## galena (lead sulfide), substitutional silver on the lead site
r²SCAN+rVV10 results
nearest-neighbour Ag–S distance, charge state -1: 2.60 angstrom
magnitude of the Ag displacement from its lattice site for defect charge -1: 0.75 angstrom